r2SCAN+rVV10 gives RP Ba4Zr3O10 (at zero stress) (remark: not checked against measurements) an energy relative to 3 perovskite BaZrO3 + 1 rock-salt BaO of -178.7 meV per formula unit.